Computed values

## ordered Hf0.4Zr0.6N (I4/mmm, No. 139), neutral point defect V_{Hf}, 50-atom supercell, elemental reference states
PET-OMAD-S (machine-learned potential) results
defect formation energy: 2.5 eV